Calculated properties

Crystal  Space group  Case  Method  Work function φ [eV]  measured
C54 Si2Ti  -  (001) slab, 10.6 Å film  BLYP  3.13  Si2Ti (Fddd): work function = 4 eV
monoclinic BiNi3Sn3  Cm  (010) slab, 10.2 Å film  DFT (LDA)  4.66  -